Simulation summary

Crystal & Space group & Case & experiment & Method & Remark & Result \\
\hline
GaTeCl & Pnnm & nanosheet, 1 layer & - & HSE06@PBE & - & calculated VBM–CBM gap 3.05 eV \\
GaN (gallium nitride) & - & neutral nitrogen vacancy, 36-atom cell & - & GGA-PBEsol & - & average nearest-neighbor outward relaxation at the defect site -0.059 Å; maximum atomic displacement in the host lattice 0.060 Å \\
zinc-blende beryllium telluride (110) surface & - & 6.0 Å film & bulk BeTe (F-43m): smallest direct gap = 4.1 eV (298 K) & LAK & - & calculated smallest valence-to-conduction band gap at the same k-point 2.425 eV \\
Ta₂Sn₂Se₃S₅ & - & nanosheet & - & GGA-PBE & - & vacuum work function 5.30 eV \\
Ta₂O₅ (tantalum pentoxide) & Cmmm & nitrogen on the oxygen site (site 1 of 3), 1 in 20 & Ta2O5 (phase not stated): band gap = 4.0 eV (n-type) & HSE06@PBE & doubtful & calculated largest Eg near the Fermi energy 2.101 eV \\
Ga4AlAs5 & Imm2 & (100) surface, 4.0 Å film & - & GGA-PBEsol & - & E_surf 0.59 J m⁻² \\
chalcopyrite magnesium silicon nitride & - & neutral nitrogen vacancy, 32-atom cell, from the pure elements & - & r²SCAN & doubtful: it includes the strain energy of another functional's geometry & E_f 5.87 eV \\
B2AsSb & R3m & - & - & GGA-PBEsol & - & a-axis length 3.546 Å; c lattice constant 17.41 Å \\
Hf₃TiSe₈ & - & neutral selenium-on-hafnium antisite defect in a sheet, 36-atom cell & - & GGA-PBE & - & thickness d from the bottommost to the topmost atom 3.192 Å; average nearest-neighbor outward relaxation at the defect site -0.034 Å; maximum atomic displacement in the host lattice 0.058 Å \\
Ga₂AlP₂As & P3m1 & neutral gallium vacancy (next to 4 P), 24-atom cell, from the pure elements & - & MACE-MPA-0 (machine-learned potential) & - & E_f 3.24 eV \\
NaLiTaNbO₆ & R3 & - & - & GW (G0W0 from PBE) & - & calculated VBM–CBM gap 4.66 eV \\
YInScAlN₄ & P2/m & - & - & PET-OMat-S+D3(BJ) (machine-learned potential) & - & bulk modulus K 187 GPa \\